Rh migration by the vacancy mechanism in Ru2Al3 (I4/mmm) (on Ru's site, paired with a vacancy of Ru, rich limits set by the pure elements or spontaneous vacancies, ignoring other compounds) was studied in r²SCAN (remark: this method missed its lab check; an upper bound; diffusion in real samples may be far faster), where its activation energy of diffusion with equilibrium vacancies (Ru-rich) equals 5.80 eV and its activation energy of diffusion with equilibrium vacancies (Al-rich) equals 3.89 eV. La migration by the vacancy mechanism in Ti3SiC2 (P63/mmc) (on Si's site, paired with a vacancy of Si) was studied in RPBE on r²SCAN geometries (remark: the same calculation in r2SCAN missed its lab check; diffusion in real samples may be far faster), where its activation energy of diffusion with equilibrium vacancies (against bulk Si) equals 2.65 eV. Vacancy-assisted Ir migration in hexagonal NbSi₂ (P6₂22, no. 180) (Si-substitutional, in a pair with V_Si, rich limits at Δμi = 0 or zero vacancy formation energy, whichever is reached first, without other compounds) was studied in RPBE on r²SCAN geometries (remark: the same calculation in r2SCAN missed its lab check; diffusion in real samples may be far faster), where its activation energy of diffusion with equilibrium vacancies (Nb-rich) equals 1.88 eV and its activation energy of diffusion with equilibrium vacancies (Si-rich) equals 2.67 eV. Within RPBE on r²SCAN geometries, Mo migration by the vacancy mechanism in Ni2Si (Pnma) (on Ni's site, paired with a vacancy of Ni, axes b < a < c, rich limits set by the pure elements or spontaneous vacancies, ignoring other compounds) (remark: the same calculation in r2SCAN missed its lab check; diffusion in real samples may be far faster) is found to have an activation energy of diffusion with equilibrium vacancies (Ni-rich) of 2.65 eV and an activation energy of diffusion with equilibrium vacancies (Si-rich) of 1.88 eV. Within r²SCAN, Rh migration by the vacancy mechanism in MoP (P-6m2) (on P's site, paired with a vacancy of P, rich limits set by the pure elements or spontaneous vacancies, ignoring other compounds) (remark: this method missed its lab check; an upper bound; diffusion in real samples may be far faster) is found to have an activation energy of diffusion with equilibrium vacancies (Mo-rich) of 3.35 eV and an activation energy of diffusion with equilibrium vacancies (P-rich) of 4.76 eV. Within PBEsol on r²SCAN geometries, vacancy-assisted Ca migration in orthorhombic ZrSi₂ (Cmcm, no. 63) (Si-site substitution with a V_Si partner, c < a < b setting, rich conditions bounded by elemental references or zero vacancy formation energy, other phases neglected) (remark: the same calculation in r2SCAN missed its lab check; diffusion in real samples may be far faster) is found to have an activation energy of diffusion with equilibrium vacancies (Zr-rich) of 0.75 eV and an activation energy of diffusion with equilibrium vacancies (Si-rich) of 1.89 eV.